DFT results

With LDA on r2SCAN+rVV10 geometries, we obtain for an unsupported 6-cation-layer (001) slab cleaved from ferroelectric o-ZrO2 (Pca21) (polar axis c, 1×2 cell, with 2 × (OH⁻ added on the positive face and H⁺ added on the negative face), doped with 1 N for O and 1 F for O per 53 Å² cell, dopants in the middle layers) (remark: not checked against measurements) a nitrogen dissolution energy (HF + NH3 in, H2O out) of 1.627 eV per N.